Calculated properties

GGA-PBEsol predicts that atomic H_ads on the (100) face of Cu (Fm-3m, cubic) (unreconstructed, with the step along [011], on the vicinal (9 -1 1) surface with terraces 11.4 Å wide, one H per 7.6 Å of step, with H at the step, bonded to 1 Cu of the step's edge and 2 Cu of the step's foot) has a height above the unrelaxed step edge of -0.47 Å, an offset from the unrelaxed step edge towards the lower terrace of 1.58 Å and a shortest H-Cu distance of 1.70 Å.